At the PBEsol+D3(BJ) level, InGa$_{2}$As$_{3}$ (No. 156) (under an applied pressure of 1.5 GPa) shows a computed energy gap of 0.00 eV.
At the PBE+D3(BJ) level, Sn$_{2}$S$_{3}$Se (No. 156) shows a computed energy gap of 0.82 eV.
At the LDA level, LaScY$_{2}$O$_{6}$ (No. 146) shows a computed energy gap of 4.13 eV.
At the optB88-vdW level, SnVS2Se2 (P-6m2) shows a computed energy gap of 0.00 eV.
According to HSE06@PBE, Ge$_{3}$Cl$_{8}$ (No. 14) (-0.8% axial strain in the [010] direction) has a computed energy gap of 2.48 eV.
According to PBEsol, ScInN$_{2}$ (No. 123) (under an applied pressure of 3 GPa) has a computed energy gap of 0.68 eV.
According to PBE, a sheet of LuNbSe4 has a computed energy gap of 0.00 eV.
At the r2SCAN level, half-Heusler ScNiBi (F-43m) shows a computed energy gap of 0.25 eV.